According to rev-vdW-DF2, the band of the symmetric C-H stretch of CH3 bonded to Si (3 modes per cell) at the reacting site before the step O-SiMe3* + AlMe3 → O-AlMe2* + SiMe4 (earlier: SiMe3(NMe2) binds at O-H and loses NMe2 as HNMe2) on low-cristobalite SiO2(101) (single-silanol coverage: 4.9 nm⁻²) (1.6 nm² cell) (remark: not checked against measurements) has an integrated IR absorption intensity per cell, polarised along the surface normal of 2.5 km/mol.

According to r2SCAN+rVV10, SrO-terminated tetragonal SrTiO3(001), hydroxylated and reconstructed, with bridging OH (two Sr each) and lattice OH, plus 6.6 adsorbed HF per nm² (1.21 nm² cell) (remark: a rebuilt layer, which a real surface needn't reach; from a provisional projection) has an average ICOHP per intact O–Sr backbond prior to modification, for raised surface O coordinated to 1 added H of -0.95 eV and an avg. intact O-Sr back-bond ICOHP (after modification, lifted surface O bonded to 1 added H) of -0.58 eV.

At the harmonic transition-state theory on optB88-vdW//rev-vdW-DF2 level, *Hf(NH3)I4 → *Hf(NH3)I3 + *I on the Hf/N-terminated HfN(100) facet (remark: the same calculation in rev-vdW-DF2 missed its lab check on barriers) shows a base-10 logarithm of the forward reaction rate constant in s⁻¹ at 200 °C of 7.8, a base-10 logarithm of the forward reaction rate constant in s⁻¹ at 300 °C of 8.6, a base-10 logarithm of the forward reaction rate constant in s⁻¹ at 400 °C of 9.2 and a log₁₀(k_−1/s⁻¹), reverse step, per site with θ = 1 for each reacting adsorbate, T = 300 °C of 11.2.

According to optB88-vdW//rev-vdW-DF2, HCOOH* on p-cymene-precovered Ru(0001) (0.6 cymene/nm²) (1.59 nm² cell, cymene: p-cymene) (remark: the same calculation in rev-vdW-DF2 missed its lab check on clean surfaces) has an adsorption energy E_ads (negative = bound) of -0.83 eV.

According to optB86b-vdW on r2SCAN geometries, Sb_{i} diffusion in N5 Ta4 (space group I4/m) (remark: not checked against measurements; a lower, disordered structure isn't counted) has a true interstitial energy above the ground-state configuration on a host lattice site of 0.82 eV.

According to r²SCAN, an O atom (bonded to 2 In and 2 Ga; to 2 In and 1 Ga without the defect; 2.57 Å from the defect) at an O vacancy (charge 0; the missing O was bonded to 1 In and 3 Ga; nearest metals Ga at 1.6 Å, Ga at 1.7 Å, Ga at 2.3 Å, In at 2.7 Å and Ga at 3.2 Å) in amorphous In-Ga mixed oxide with a molar In-to-Ga ratio of 1:2 (remark: not checked against measurements; a learned potential made the glass; with the core hole its sign may differ) has an O 1s binding energy shift in the initial-state approximation, relative to the O mean in the pristine film of 0.05 eV and a ΔEB(O 1s, initial state) with respect to the same site in the defect-free cell of 0.19 eV.

According to PBEsol at r2SCAN's lattice, a defect pair of a manganese-on-gallium substitution and a silicon-on-gallium substitution in wurtzite GaN (charge 0, Cs symmetry) has an average distance between the defect Si atom and 4 neighboring N atoms of 1.784 Å.

According to r²SCAN, H interstitial near the amorphous La2O3/amorphous SiO2 interface (1.8 Å into the amorphous La2O3 from interface 2, bonded to 1 O at charge +1, bonded to 3 La at charge -1) (remark: one site in one model; a metastable level in HSE06; the H stays a proton, with its electrons on the stack's own atoms; not converged with the cell's size; the same calculation in HSE06 missed its lab check) has a defect level (0/-1) above EV of a-La2O3 of 1.07 eV.